First-principles data

PBE with spin-orbit coupling run on SbC₂H₂I₃ in R3̄m finished: inversion energy at the PBE level (positive for normal, negative for inverted ordering) = -1.02 eV
PBE with spin-orbit coupling run on MgAu2SnS4 in I-42m finished: inversion energy at the PBE level (positive for normal, negative for inverted ordering) = -0.46 eV
PBE with spin-orbit coupling run on BaCaPb in P4/nmm finished: inversion energy at the PBE level (positive for normal, negative for inverted ordering) = -0.13 eV
PBE with spin-orbit coupling run on zinc blende HgO finished: inversion energy at the PBE level (positive for normal, negative for inverted ordering) = -2.03 eV